When an O atom (bonded to 1 In and 3 Zn at 1.94 to 2.23 Å) in amorphous InGaZnO4 (cooled at 3 K/ps) (defect-free, quenched sample 8) is calculated with r²SCAN (remark: such values missed their lab check; a learned potential made the glass), the ¹⁷O quadrupole coupling constant (C_Q) is -2.35 MHz and the EFG asymmetry parameter η is 0.33.